Computed values

4H-SiC [P63mc], In on Si's site, 4H polytype, charge 0, spin 1/2, on the hexagonal site of Si, about C1 symmetry, nucleus: C with 3 Si at 1.84 to 1.86 Å and 1 In at 2.13 Å, 3.47 Å from the atom with the most spin
functional: DD-PBE0 on HSE06 geometries
¹³C Fermi contact term a: 12.2 MHz
¹³C anisotropic hyperfine parameter b (A∥ = a + 2b): 16.8 MHz
integrated spin magnetization in the atom's Voronoi volume: 0.165 electrons